Mg-Ni compound Mg2Ni7 (space group C2/m, no. 12), (13-1) face
functional: DFT-r2SCAN
electron work function: 4.23 eV